First-principles data

We ran DFT (LDA) on trigonal Ga₂AlP₃ (P3m1) (-0.5% (112̄0) biaxial strain) and found that its theoretical minimum direct band gap is 1.712 eV.